crystal & space group & theory & softest optical mode frequency at q = 0 (negative if unstable) [cm-1] \\
\hline
CH$_{3}$Cl & Cmc2$_{1}$, orthorhombic & r2SCAN+D3(BJ) & 72.40 \\
CdGeP$_{2}$ chalcopyrite & - & LDA & 61.83 \\